Simulation summary

r2SCAN on HSE06 geometries run on c-boron nitride, O_N-V_N, charge +1, spin 1/2, about Cs symmetry, nucleus: N with 4 B at 1.54 to 1.56 Å, 2.54 Å from the atom with the most spin, mean of 2 alike (remark: this charge is never the stable one; the sign means little, as η is near 1) finished: ¹⁴N nuclear quadrupole coupling constant = -0.24 MHz
r2SCAN on HSE06 geometries run on wurtzite AlN (P63mc), interstitial N next to interstitial N, charge -1, spin 1/2, about C1 symmetry, nucleus: N with 2 N at 1.33 to 1.43 Å and 2 Al at 1.80 to 2.04 Å, part of the defect, 1.33 Å from the atom with the most spin finished: ¹⁴N nuclear quadrupole coupling constant = 4.21 MHz, site spin magnetisation (Voronoi-cell integration) = 0.207 electrons